Relaxed structures from a DFT study of the reaction O-H* + Ti(OtBu)4 → O-Ti(OtBu)3* + tBuOH (first ligand exchange) on α-cristobalite SiO2(101) with 4.9 single silanols per nm²

They can include metastable forms, forms that only their symmetry keeps from distorting, and reference structures, such as a clean host or a free molecule. Many lattices were held, and may come from another functional. Learned potentials proposed many of the starting structures, and made any amorphous part.

A free molecule (16 C, 36 H, 4 O and 1 Ti atoms), relaxed in r2SCAN+rVV10:
57
pbc="F F F"
Ti 0.166 -0.268 0.411
C -2.434 1.163 -1.982
C -2.298 1.395 -0.48
C -2.474 2.871 -0.143
C -3.29 0.533 0.294
O -0.979 1.024 -0.096
H -1.699 1.764 -2.525
H -2.264 0.109 -2.216
H -3.433 1.441 -2.329
H -2.354 3.031 0.931
H -1.725 3.47 -0.667
H -3.468 3.219 -0.437
H -3.117 -0.525 0.078
H -4.319 0.785 0.023
H -3.166 0.689 1.369
C 2.125 1.995 -1.614
C 2.246 0.481 -1.754
C 3.708 0.05 -1.773
C 1.522 -0.002 -3.007
O 1.64 -0.13 -0.62
H 2.636 2.334 -0.71
H 2.569 2.502 -2.475
H 1.072 2.281 -1.542
H 4.206 0.37 -0.855
H 4.23 0.491 -2.627
H 3.779 -1.038 -1.843
H 1.955 0.445 -3.906
H 1.596 -1.09 -3.091
H 0.465 0.274 -2.958
C -1.298 -2.827 -1.861
C -0.652 -3.106 -0.507
C 0.769 -3.631 -0.681
C -1.498 -4.081 0.305
O -0.6 -1.887 0.226
H -1.37 -3.743 -2.454
H -2.305 -2.424 -1.723
H -0.703 -2.098 -2.419
H 1.226 -3.807 0.296
H 1.378 -2.899 -1.219
H 0.769 -4.57 -1.241
H -1.046 -4.243 1.286
H -2.502 -3.676 0.451
H -1.58 -5.043 -0.208
C 1.531 2.159 2.312
C 0.827 1.031 3.062
C -0.512 1.507 3.617
C 1.715 0.488 4.176
O 0.576 -0.044 2.164
H 2.465 1.795 1.876
H 0.892 2.533 1.505
H 1.76 2.993 2.982
H -0.373 2.322 4.332
H -1.023 0.683 4.12
H -1.146 1.863 2.801
H 1.932 1.265 4.914
H 2.659 0.126 3.761
H 1.217 -0.345 4.677

A slab (16 C, 52 H, 68 O, 32 Si and 1 Ti atoms), relaxed in r2SCAN+rVV10 with the first 40 atoms held:
169
Lattice="12.8567 0 0 -2.0524 12.6918 0 0 0 30" pbc="T T F"
H 7.08 2.814 6
H 3.353 5.987 6
H -0.375 9.16 6
H 8.755 12.333 6
H 1.73 0.184 6.474
H 10.859 3.357 6.474
H 7.132 6.53 6.474
H 3.405 9.703 6.474
O 5.86 1.102 7.332
O 2.133 4.275 7.332
O 11.262 7.448 7.332
O 7.535 10.621 7.332
Si 6.589 2.542 7.355
Si 2.862 5.715 7.355
Si -0.866 8.888 7.355
Si 8.264 12.061 7.355
Si 2.254 0.294 7.843
O 9.266 0.518 7.774
Si 11.383 3.467 7.843
O 5.539 3.691 7.774
Si 7.656 6.64 7.843
O 1.812 6.864 7.774
Si 3.929 9.813 7.843
O 10.942 10.037 7.774
O 0 2.816 7.898
O 9.129 5.989 7.898
O 5.402 9.162 7.898
O 1.675 12.335 7.898
Si 5.232 0.017 8.345
O 2.383 1.84 8.29
Si 1.505 3.19 8.345
O 11.512 5.013 8.29
Si 10.634 6.363 8.345
O 7.785 8.186 8.29
Si 6.907 9.536 8.345
O 4.058 11.358 8.29
O 7.806 2.577 8.414
O 4.078 5.75 8.414
O 0.351 8.923 8.414
O 9.48 12.096 8.414
Si 10.781 11.239 8.849
Si 9.107 1.719 8.855
O 10.408 2.676 8.866
Si 5.377 4.895 8.861
O 6.684 5.844 8.867
Si 1.646 8.068 8.852
O 2.957 9.013 8.868
O -0.774 12.195 8.865
O 5.271 0.636 9.832
O 1.536 3.838 9.821
O 10.638 6.993 9.831
O 6.974 10.14 9.833
O 10.583 10.668 10.345
O 8.924 1.147 10.357
O 5.171 4.368 10.38
O 1.388 7.527 10.351
O 0.061 2.164 11.205
Si 4.614 0.369 11.278
Si 0.854 3.576 11.252
O 9.188 5.341 11.274
Si 9.976 6.759 11.281
O 5.469 8.502 11.262
Si 6.282 9.905 11.265
O 1.751 11.659 11.25
O 5.269 11.141 11.504
O 3.603 1.592 11.593
O -0.163 4.781 11.594
O 8.968 7.972 11.626
Si 9.389 1.35 11.896
Si 5.621 4.552 11.929
Si 1.897 7.699 11.877
Si 11.078 10.885 11.872
O 3.364 7.049 12.007
O -0.319 10.241 12.1
O 10.87 0.761 12.152
O 7.096 3.941 12.155
O -1.646 12.453 12.245
O 9.466 2.914 12.29
O 2.041 9.249 12.33
O 5.774 0.362 12.406
Si 12.422 1.132 12.36
O 2.007 3.564 12.387
Si 8.645 4.301 12.401
O 5.71 6.102 12.392
O 11.146 6.763 12.398
Si 4.874 7.487 12.386
O 7.415 9.913 12.421
Si 1.218 10.644 12.404
Si 3.329 2.7 12.737
Si -0.394 5.896 12.748
Si 5.059 12.19 12.72
O 8.359 0.53 12.837
O 0.872 6.898 12.843
Si 8.778 9.103 12.78
O 10.012 10.144 12.831
O 4.581 3.72 12.856
O -0.189 1.833 13.817
O 1.393 11.43 13.811
O 8.829 4.965 13.878
O 4.988 8.172 13.854
H 4.865 9.133 13.921
O 4.874 11.258 14.027
H 0.729 1.797 14.129
O 2.967 1.946 14.138
H -0.446 4.229 14.237
H 9.741 5.103 14.171
O -0.715 5.154 14.165
H 3.33 1.058 14.274
H 8.179 7.626 14.335
O 8.696 8.435 14.253
H 6.042 2.056 14.427
H 1.841 11.07 14.605
H 2.315 8.491 14.86
H 7.456 11.362 14.873
H 5.171 11.472 14.944
H 0.672 9.166 15.023
H 7.181 3.205 15.144
H 7.516 1.468 15.227
C 6.721 2.22 15.265
C 1.481 8.65 15.548
H 6.404 9.215 15.77
H 4.159 3.05 15.862
H 1.104 7.671 15.854
C 7.699 11.667 15.894
H 9.704 0.067 15.954
H 8.725 11.352 16.101
O 2.515 10.691 16.302
C 5.977 2.135 16.588
H 5.298 4.18 16.62
O 5.413 11.512 16.595
O 5.354 0.835 16.664
C 4.87 3.175 16.678
H 3.85 8.42 16.814
C 1.948 9.437 16.763
C 6.738 9.516 16.766
H 7.747 9.121 16.91
C 6.744 11.032 16.899
H 0.025 10.347 17.123
Ti 3.697 11.844 17.137
C 3.024 8.641 17.495
H 6.074 9.072 17.512
H 4.336 3.078 17.628
H 7.7 1.494 17.731
H 7.461 3.249 17.694
C 0.773 9.769 17.673
C 6.946 2.286 17.754
H 2.614 7.692 17.851
H 0.301 8.855 18.044
C 7.088 11.442 18.322
H 3.404 9.193 18.359
H 7.086 12.53 18.429
H 1.11 10.36 18.528
H 8.082 11.073 18.589
H 6.411 2.241 18.706
O 3.597 11.647 18.908
H 6.36 11.022 19.02
H 4.472 1.214 19.643
H 1.256 12.574 19.724
C 4.183 0.325 20.209
C 3.278 12.016 20.25
H 6.917 0.799 20.313
H 1.99 10.296 20.546
H 5.329 11.898 20.934
C 4.52 12.63 20.888
H 3.691 10.018 20.96
C 2.878 10.747 20.993
H 3.901 0.63 21.221
H 6.347 0.267 21.906
H 2.659 10.974 22.04

A slab (16 C, 52 H, 68 O, 32 Si and 1 Ti atoms), relaxed in r2SCAN+rVV10 with the first 40 atoms held:
169
Lattice="12.8567 0 0 -2.0524 12.6918 0 0 0 30" pbc="T T F"
H 7.08 2.814 6
H 3.353 5.987 6
H -0.375 9.16 6
H 8.755 12.333 6
H 1.73 0.184 6.474
H 10.859 3.357 6.474
H 7.132 6.53 6.474
H 3.405 9.703 6.474
O 5.86 1.102 7.332
O 2.133 4.275 7.332
O 11.262 7.448 7.332
O 7.535 10.621 7.332
Si 6.589 2.542 7.355
Si 2.862 5.715 7.355
Si -0.866 8.888 7.355
Si 8.264 12.061 7.355
Si 2.254 0.294 7.843
O 9.266 0.518 7.774
Si 11.383 3.467 7.843
O 5.539 3.691 7.774
Si 7.656 6.64 7.843
O 1.812 6.864 7.774
Si 3.929 9.813 7.843
O 10.942 10.037 7.774
O 0 2.816 7.898
O 9.129 5.989 7.898
O 5.402 9.162 7.898
O 1.675 12.335 7.898
Si 5.232 0.017 8.345
O 2.383 1.84 8.29
Si 1.505 3.19 8.345
O 11.512 5.013 8.29
Si 10.634 6.363 8.345
O 7.785 8.186 8.29
Si 6.907 9.536 8.345
O 4.058 11.358 8.29
O 7.806 2.577 8.414
O 4.078 5.75 8.414
O 0.351 8.923 8.414
O 9.48 12.096 8.414
Si 1.647 8.067 8.847
Si 10.781 11.24 8.847
Si 9.104 1.718 8.857
O 10.409 2.672 8.867
Si 5.377 4.895 8.858
O 6.684 5.845 8.867
O 2.956 9.014 8.869
O -0.773 12.195 8.867
O 5.305 0.637 9.83
O 1.541 3.831 9.824
O 10.665 6.984 9.832
O 6.912 10.158 9.84
O 1.394 7.5 10.336
O 10.578 10.662 10.338
O 8.907 1.148 10.359
O 5.172 4.358 10.371
O 0.104 2.105 11.184
O 9.227 5.272 11.225
O 1.819 11.626 11.219
Si 4.659 0.348 11.277
Si 0.87 3.532 11.253
Si 10 6.698 11.268
O 5.506 8.458 11.267
Si 6.296 9.877 11.305
O 3.618 1.551 11.579
O -0.163 4.716 11.616
O 8.966 7.884 11.614
O 5.273 11.051 11.726
Si 9.393 1.328 11.894
Si 5.632 4.521 11.916
Si 1.916 7.665 11.855
Si -1.75 10.837 11.857
O 3.384 7.013 11.989
O -0.272 10.228 12.036
O 10.881 0.736 12.105
O 7.112 3.91 12.124
Si 12.432 1.091 12.339
O 9.483 2.886 12.318
O 2.076 9.216 12.295
O -1.654 12.397 12.279
O 5.801 0.361 12.419
O 2.02 3.518 12.39
Si 8.66 4.274 12.377
O 5.728 6.062 12.4
O 11.157 6.707 12.398
Si 4.892 7.446 12.379
O 7.486 9.862 12.402
Si 1.264 10.617 12.368
Si 3.347 2.655 12.726
O 4.589 3.687 12.835
Si -0.374 5.854 12.752
O 0.89 6.86 12.816
Si 8.822 9.019 12.765
O 10.086 10.026 12.807
O 8.392 0.515 12.867
Si 5.055 12.188 12.875
O -0.199 1.81 13.793
O 8.835 4.992 13.831
O 1.426 11.378 13.787
O 5.008 8.119 13.854
H 4.802 9.059 13.953
H 0.714 1.771 14.118
O 3 1.883 14.122
H 9.745 5.104 14.141
H 3.327 0.973 14.206
O -0.676 5.138 14.184
O 8.724 8.349 14.236
H 7.986 11.316 14.246
H 5.981 2.262 14.301
H -0.42 4.209 14.256
H 8.295 7.487 14.289
O 4.89 11.547 14.323
H 1.995 11.026 14.522
H 2.262 8.316 14.621
H 10.853 0.1 14.809
H 7.64 2.151 14.916
H 0.759 9.177 15.032
C 6.646 2.568 15.107
H 6.734 3.657 15.09
H 9.515 11.205 15.128
C 8.572 11.751 15.057
H 6.526 12.659 15.245
C 1.593 8.595 15.433
H 1.186 7.676 15.863
O 2.925 10.555 15.881
H 4.062 2.65 16.038
H 6.963 9.733 15.959
H 4.101 8.12 16.166
Ti 4.359 11.713 16.221
O 6.523 12.368 16.17
O 5.824 0.686 16.324
C 7.822 11.67 16.37
C 6.114 2.098 16.451
C 2.367 9.364 16.495
C 4.81 2.792 16.818
C 7.522 10.233 16.756
H 4.986 3.864 16.943
H 8.455 9.682 16.889
C 3.494 8.47 17.004
H 10.804 0.765 17.138
H 0.647 10.455 17.203
H 8.053 1.725 17.341
C 7.166 2.331 17.53
H 7.456 3.386 17.516
H 3.073 7.592 17.503
C 8.576 12.425 17.451
C 1.424 9.799 17.607
H 9.546 11.949 17.619
H 4.132 8.998 17.709
H 6.942 10.19 17.68
H 4.422 2.393 17.759
O 4.666 11.259 17.95
H 0.941 8.929 18.061
H 1.966 10.339 18.381
H 8.028 12.431 18.391
H 6.78 2.104 18.525
H 5.562 0.65 19.143
H 8.13 0.336 19.301
H 2.453 11.947 19.347
C 4.576 11.47 19.359
H 6.71 11.417 19.708
C 3.397 12.392 19.665
H 5.208 9.444 19.791
H 3.448 9.65 19.773
C 5.874 12.106 19.847
C 4.391 10.121 20.053
H 3.341 12.586 20.739
H 5.801 12.34 20.913
H 4.396 10.262 21.137

A slab (16 C, 52 H, 68 O, 32 Si and 1 Ti atoms), relaxed in r2SCAN+rVV10 with the first 40 atoms held:
169
Lattice="12.8567 0 0 -2.0524 12.6918 0 0 0 30" pbc="T T F"
H 7.08 2.814 6
H 3.353 5.987 6
H -0.375 9.16 6
H 8.755 12.333 6
H 1.73 0.184 6.474
H 10.859 3.357 6.474
H 7.132 6.53 6.474
H 3.405 9.703 6.474
O 5.86 1.102 7.332
O 2.133 4.275 7.332
O 11.262 7.448 7.332
O 7.535 10.621 7.332
Si 6.589 2.542 7.355
Si 2.862 5.715 7.355
Si -0.866 8.888 7.355
Si 8.264 12.061 7.355
Si 2.254 0.295 7.843
O 9.267 0.518 7.774
Si 11.383 3.467 7.843
O 5.539 3.691 7.774
Si 7.656 6.64 7.843
O 1.812 6.864 7.774
Si 3.929 9.813 7.843
O 10.941 10.037 7.774
O 0 2.816 7.898
O 9.129 5.989 7.898
O 5.402 9.162 7.898
O 1.675 12.335 7.898
Si 5.232 0.017 8.345
O 2.383 1.84 8.29
Si 1.505 3.19 8.345
O 11.512 5.013 8.29
Si 10.634 6.363 8.345
O 7.785 8.186 8.29
Si 6.907 9.536 8.345
O 4.058 11.358 8.29
O 7.806 2.577 8.414
O 4.078 5.75 8.414
O 0.351 8.923 8.414
O 9.481 12.096 8.414
Si 5.38 4.895 8.848
Si 9.106 1.719 8.856
O 10.409 2.675 8.866
O 6.682 5.85 8.865
Si 1.651 8.067 8.852
O 2.955 9.02 8.865
Si 10.778 11.237 8.854
O -0.775 12.191 8.866
O 5.243 0.635 9.836
O 1.528 3.814 9.834
O 10.666 7.008 9.821
O 6.927 10.185 9.821
O 5.191 4.329 10.347
O 1.457 7.487 10.347
O 10.555 10.658 10.345
O 8.915 1.159 10.361
O 0.063 2.137 11.238
O 9.205 5.321 11.202
Si 9.98 6.745 11.25
O 5.44 8.531 11.214
Si 4.576 0.407 11.288
Si 0.847 3.556 11.27
Si 6.241 9.941 11.255
O 1.699 11.707 11.282
O 3.593 1.651 11.605
O -0.176 4.765 11.595
O 8.948 7.942 11.578
O 5.226 11.148 11.59
Si 9.377 1.358 11.903
Si 5.655 4.565 11.878
Si 1.917 7.708 11.885
Si 11.045 10.841 11.879
O 7.123 3.952 12.143
O 3.389 7.095 12.143
O -0.344 10.213 12.079
O 10.848 0.748 12.155
O 9.486 2.923 12.3
O 5.783 6.132 12.252
O 2.036 9.272 12.264
O -1.696 12.404 12.275
O 5.742 0.419 12.411
Si 12.402 1.101 12.383
O 1.985 3.569 12.422
Si 8.674 4.316 12.367
O 11.13 6.758 12.388
Si 4.931 7.498 12.36
O 7.401 9.928 12.384
Si 1.184 10.645 12.407
Si -0.4 5.897 12.734
Si 8.72 9.058 12.733
O 8.327 0.57 12.846
Si 3.347 2.76 12.759
O 4.578 3.811 12.817
O 0.864 6.899 12.815
O 9.991 10.053 12.831
Si 5.013 12.251 12.766
O -0.214 1.79 13.845
O 8.919 5.058 13.805
O 5.144 8.2 13.821
O 1.338 11.328 13.853
H 9.83 5.016 14.135
H 6.064 8.255 14.122
O 8.381 8.307 14.141
H 0.684 1.707 14.196
O 3.067 2.067 14.201
O -0.74 5.178 14.159
H 8.651 7.381 14.21
H 4.592 10.552 14.169
O 4.831 11.489 14.19
H -0.384 4.291 14.296
H 5.99 2.765 14.386
H 3.675 1.387 14.521
H 1.926 10.993 14.579
H 7.636 2.227 14.752
H 1.14 8.78 14.753
H 2.794 8.126 14.861
H 7.126 10.884 14.906
C 6.769 2.765 15.146
H 7.064 3.801 15.338
C 1.894 8.375 15.428
H 7.533 12.439 15.637
H 8.671 11.078 15.757
C 7.612 11.355 15.76
H 1.49 7.453 15.856
O 2.852 10.527 15.931
O 5.803 0.789 16.05
H 4.303 2.994 16.268
C 6.267 2.099 16.415
H 6.424 8.946 16.358
C 2.22 9.368 16.534
H 0.266 10.261 16.465
Ti 3.91 11.829 16.789
H 8.239 1.419 16.974
C 5.091 2.862 17.013
H 4.084 8.373 16.971
C 6.96 10.914 17.066
O 5.599 11.339 17.071
H 7.994 9.013 17.174
C 6.97 9.395 17.192
C 0.938 9.831 17.213
C 7.413 1.981 17.416
H 5.41 3.851 17.355
C 3.201 8.726 17.51
H 7.776 2.975 17.692
H 0.429 8.991 17.694
H 4.681 2.312 17.862
H 2.736 7.871 18.009
H 1.155 10.591 17.963
H 6.491 9.088 18.125
H 7.599 12.643 18.202
H 7.092 1.465 18.324
H 3.521 9.437 18.276
H 8.726 11.276 18.254
C 7.669 11.554 18.256
O 3.178 12.01 18.427
H 7.226 11.22 19.196
C 3.225 12.067 19.85
H 3.925 1.061 19.901
H 5.639 1.516 19.929
H 5.357 12.415 19.913
H 4.902 10.706 19.968
H 2.419 10.061 20.085
H 1.196 11.345 20.089
C 4.909 0.789 20.291
C 4.629 11.707 20.316
C 2.205 11.08 20.414
H 4.878 0.849 21.382
H 4.689 11.727 21.408
H 2.23 11.102 21.506

A slab (16 C, 52 H, 68 O, 32 Si and 1 Ti atoms), relaxed in r2SCAN+rVV10 with the first 40 atoms held:
169
Lattice="12.8567 0 0 -2.0524 12.6918 0 0 0 30" pbc="T T F"
H 7.08 2.814 6
H 3.353 5.987 6
H -0.375 9.16 6
H 8.755 12.333 6
H 1.73 0.184 6.474
H 10.859 3.357 6.474
H 7.132 6.53 6.474
H 3.405 9.703 6.474
O 5.86 1.102 7.332
O 2.133 4.275 7.332
O 11.262 7.448 7.332
O 7.535 10.621 7.332
Si 6.589 2.542 7.355
Si 2.862 5.715 7.355
Si -0.866 8.888 7.355
Si 8.264 12.061 7.355
Si 2.254 0.295 7.843
O 9.267 0.518 7.774
Si 11.383 3.467 7.843
O 5.539 3.691 7.774
Si 7.656 6.64 7.843
O 1.812 6.864 7.774
Si 3.929 9.813 7.843
O 10.941 10.037 7.774
O 0 2.816 7.898
O 9.129 5.989 7.898
O 5.402 9.162 7.898
O 1.675 12.335 7.898
Si 5.232 0.017 8.345
O 2.383 1.84 8.29
Si 1.505 3.19 8.345
O 11.512 5.013 8.29
Si 10.634 6.363 8.345
O 7.785 8.186 8.29
Si 6.907 9.536 8.345
O 4.058 11.358 8.29
O 7.806 2.577 8.414
O 4.078 5.75 8.414
O 0.351 8.923 8.414
O 9.481 12.096 8.414
Si 5.378 4.89 8.848
Si 10.78 11.238 8.847
Si 9.109 1.721 8.85
O 10.408 2.68 8.864
O 6.679 5.848 8.866
Si 1.651 8.065 8.856
O 2.954 9.02 8.865
O -0.775 12.194 8.867
O 5.228 0.649 9.834
O 1.53 3.85 9.813
O 10.665 7.009 9.822
O 6.904 10.168 9.832
O 5.189 4.274 10.33
O 10.567 10.645 10.333
O 8.947 1.153 10.352
O 1.461 7.495 10.359
O 0.077 2.172 11.212
Si 0.852 3.595 11.246
O 9.167 5.361 11.214
Si 4.577 0.41 11.295
Si 9.971 6.768 11.251
O 5.419 8.559 11.284
Si 6.233 9.961 11.286
O 1.744 11.68 11.264
O 3.563 1.623 11.647
O -0.18 4.794 11.577
O 8.958 7.979 11.578
O 5.257 11.195 11.63
Si 9.414 1.388 11.886
Si 5.658 4.525 11.858
Si 1.918 7.703 11.902
Si 11.05 10.86 11.861
O 7.127 3.917 12.143
O -0.347 10.222 12.106
O 10.883 0.783 12.172
O 9.531 2.961 12.245
O 5.779 6.101 12.161
O 3.383 7.08 12.165
O -1.666 12.43 12.215
O 2.019 9.263 12.297
O 5.746 0.441 12.412
Si 12.442 1.132 12.36
O 2.003 3.616 12.376
Si 8.67 4.319 12.358
O 11.118 6.768 12.396
Si 4.936 7.462 12.38
O 7.406 9.947 12.403
Si 1.189 10.649 12.391
Si -0.41 5.907 12.733
Si 8.73 9.089 12.737
O 8.353 0.634 12.829
Si 3.327 2.769 12.772
O 4.603 3.771 12.829
O 0.855 6.908 12.837
O 9.99 10.1 12.821
Si 5.037 12.312 12.792
O -0.117 1.797 13.824
O 8.901 5.018 13.822
O 1.45 11.392 13.796
O 5.172 8.013 13.886
H 0.819 1.818 14.088
H 9.82 4.998 14.131
O -0.757 5.164 14.146
H 6.077 8.242 14.136
O 2.942 2.156 14.218
H 8.688 7.415 14.219
O 8.44 8.347 14.16
H 6.077 2.401 14.29
H -0.386 4.282 14.275
O 4.944 11.635 14.251
H 0.907 11.361 14.604
H -1.643 11.984 14.746
H 3.597 1.764 14.839
H 3.15 9.276 14.823
H 4.121 11.574 14.755
H -1.2 10.279 15.003
H 7.169 1.329 15.19
C 6.615 2.269 15.229
H 7.331 3.091 15.323
C -1.646 11.164 15.466
H 4.441 3.889 15.636
H 10.171 10.923 15.703
C 2.797 8.974 15.809
H 2.979 7.901 15.914
H 1.719 9.156 15.871
H 5.421 9.876 15.871
O 4.638 1.269 16.175
O 0.47 11.862 16.307
C 5.661 2.273 16.413
H 0.576 0.939 16.628
C 4.955 3.615 16.56
O 3.284 11.153 16.679
C -0.881 11.558 16.717
H 5.682 4.399 16.79
C 5.033 9.538 16.832
C 3.526 9.747 16.9
H 5.271 8.478 16.954
Ti 2.05 12.422 17.027
H -0.408 9.512 17.226
C 0.578 0.118 17.35
H 4.219 3.57 17.369
H 6.843 0.91 17.609
H 5.526 10.103 17.628
C 6.417 1.916 17.686
C -0.839 10.398 17.702
H 10.352 12.63 17.667
H 7.239 2.62 17.843
H 11.007 10.147 18.036
H 1.166 0.417 18.222
C 2.995 9.375 18.279
H 1.917 9.552 18.339
H 3.178 8.316 18.481
H 5.756 1.959 18.552
H -0.239 10.656 18.576
O 1.824 12.646 18.779
H 3.491 9.968 19.051
H 2.4 1.847 19.847
H 4.092 2.371 19.894
C 3.808 0.24 20.174
H 5.933 0.657 20.314
C 3.363 1.689 20.337
H -0.255 12.15 20.384
H 1.028 10.946 20.627
H 3.441 11.665 20.652
C 5.188 0.014 20.785
C 0.74 11.986 20.804
H 3.258 1.938 21.397
H 5.166 0.233 21.855
H 0.689 12.151 21.883

A slab (16 C, 52 H, 68 O, 32 Si and 1 Ti atoms), relaxed in r2SCAN+rVV10 with the first 40 atoms held:
169
Lattice="12.8567 0 0 -2.0524 12.6918 0 0 0 30" pbc="T T F"
H 7.08 2.814 6
H 3.353 5.987 6
H -0.375 9.16 6
H 8.755 12.333 6
H 1.73 0.184 6.474
H 10.859 3.357 6.474
H 7.132 6.53 6.474
H 3.405 9.703 6.474
O 5.86 1.102 7.332
O 2.133 4.275 7.332
O 11.262 7.448 7.332
O 7.535 10.621 7.332
Si 6.589 2.542 7.355
Si 2.862 5.715 7.355
Si -0.866 8.888 7.355
Si 8.264 12.061 7.355
Si 2.254 0.295 7.843
O 9.267 0.518 7.774
Si 11.383 3.467 7.843
O 5.539 3.691 7.774
Si 7.656 6.64 7.843
O 1.812 6.864 7.774
Si 3.929 9.813 7.843
O 10.941 10.037 7.774
O 0 2.816 7.898
O 9.129 5.989 7.898
O 5.402 9.162 7.898
O 1.675 12.335 7.898
Si 5.232 0.017 8.345
O 2.383 1.84 8.29
Si 1.505 3.19 8.345
O 11.512 5.013 8.29
Si 10.634 6.363 8.345
O 7.785 8.186 8.29
Si 6.907 9.536 8.345
O 4.058 11.358 8.29
O 7.806 2.577 8.414
O 4.078 5.75 8.414
O 0.351 8.923 8.414
O 9.481 12.096 8.414
Si 10.778 11.238 8.843
Si 9.109 1.72 8.853
O 10.409 2.679 8.864
Si 5.379 4.893 8.854
O 6.682 5.847 8.866
Si 1.651 8.067 8.858
O 2.956 9.018 8.865
O -0.775 12.191 8.868
O 5.225 0.634 9.841
O 1.526 3.834 9.821
O 10.662 7.003 9.824
O 6.943 10.168 9.824
O 10.539 10.637 10.32
O 8.944 1.152 10.356
O 5.188 4.328 10.357
O 1.454 7.52 10.369
O 0.092 2.142 11.233
O 9.203 5.311 11.211
O 5.445 8.502 11.21
Si 6.241 9.915 11.248
Si 4.588 0.382 11.309
Si 0.863 3.568 11.262
Si 9.975 6.735 11.252
O 1.738 11.661 11.275
O -0.169 4.768 11.599
O 8.931 7.92 11.583
O 5.232 11.13 11.56
O 3.591 1.603 11.676
Si 11.03 10.823 11.846
Si 9.408 1.357 11.896
Si 5.652 4.542 11.895
Si 1.905 7.72 11.915
O -0.366 10.178 12.054
O 10.883 0.763 12.17
O 7.126 3.937 12.152
O 3.379 7.107 12.159
O -1.681 12.386 12.229
O 9.502 2.921 12.293
O 5.761 6.108 12.281
O 5.772 0.381 12.411
Si 12.444 1.098 12.374
O 2.018 3.59 12.387
Si 8.676 4.302 12.373
O 11.124 6.753 12.393
Si 4.926 7.487 12.369
O 2.003 9.27 12.354
O 7.384 9.905 12.394
Si 1.146 10.648 12.402
Si -0.405 5.893 12.74
Si 8.709 9.045 12.729
Si 5.054 12.225 12.748
O 8.355 0.561 12.821
Si 3.341 2.747 12.8
O 4.609 3.76 12.849
O 0.857 6.897 12.84
O 9.973 10.047 12.796
O -0.121 1.747 13.843
O 8.912 5.025 13.823
O 5.149 8.206 13.822
O 1.321 11.419 13.798
H 0.811 1.748 14.124
H 9.828 4.994 14.14
H 6.068 8.248 14.127
H 4.792 10.513 14.143
O 2.96 2.142 14.246
O -0.762 5.169 14.16
H 8.673 7.388 14.23
O 8.401 8.313 14.155
O 4.955 11.465 14.176
H -0.358 4.308 14.326
H 6.023 2.366 14.392
H 0.758 11.42 14.593
H -1.83 11.57 14.68
H 3.599 1.692 14.848
H 7.043 1.104 15.117
H -1.128 9.984 15.083
C 6.572 2.074 15.287
H 2.907 9.954 15.259
H 7.359 2.815 15.457
C -1.73 10.816 15.463
H 10.128 10.431 15.688
H 3.155 8.303 15.859
H 4.488 3.733 15.963
C 2.706 9.273 16.089
O 4.571 1.087 16.184
H 1.622 9.148 16.164
O 0.21 11.92 16.282
H 0.006 0.655 16.361
C 5.657 1.994 16.498
H 5.044 10.688 16.489
C -1.092 11.439 16.689
C 5.041 3.35 16.824
H 5.823 4.071 17.079
H 5.264 9.04 17.117
Ti 1.661 12.521 17.223
C -1.913 12.628 17.173
C 4.784 10.006 17.301
H 6.839 0.451 17.444
H -0.328 9.551 17.419
C 3.271 9.838 17.386
H 9.955 12.297 17.502
O 2.711 11.137 17.598
C 6.434 1.437 17.686
H 4.354 3.261 17.67
C -0.908 10.4 17.789
H 7.264 2.101 17.94
H 0.64 0.431 18.008
H 10.979 10.031 18.132
H 5.171 10.413 18.239
H 3.298 7.964 18.463
H 5.791 1.346 18.566
C 2.888 8.971 18.579
H -0.381 10.832 18.646
H 1.801 8.894 18.661
O 3.162 0.569 18.765
H 3.279 9.402 19.504
H 3.171 2.792 20.148
C 3.173 0.632 20.191
H 1.124 1.322 20.265
H 4.789 2.08 20.278
H 2.988 12.241 20.335
H 1.55 11.216 20.421
H -0.758 12.252 20.376
C 3.75 1.983 20.6
C 1.732 0.514 20.679
C 1.97 12.178 20.726
H 3.717 2.097 21.687
H 1.696 0.578 21.77
H 2.011 12.21 21.819
